Calculated properties

| formula | symmetry | case | functional | remark | Huang Rhys factor (charge -1, from the geometry of charge -2) | effective phonon energy (charge -1, along the -1/-2 configuration coordinate) [meV] | Huang Rhys factor (charge -2, from the geometry of charge -1) | effective phonon energy (charge -2, along the -1/-2 configuration coordinate) [meV] | emission width at 0 K (electron capture at charge -1) [eV] | emission width at 0 K (hole capture at charge -2) [eV] |
|---|---|---|---|---|---|---|---|---|---|---|
| 4H-carborundum | P6$_{3}$mc | complex of a vacancy on the Si sublattice and a Mg atom occupying a Si lattice site, kk configuration on Si sites, total magnetic moment 1 μ_B for q = -1 and 2 μ_B for q = -2, metastable configuration for q = -2 | r2SCAN | the same atoms are lower as another defect; may be a broken-symmetry spin state; the spin is unsure; the pair isn't bound at some charges; one vibration describes it poorly; such values missed their lab check | 4.9 | 59 | 13 | 39 | 0.27 | 0.25 |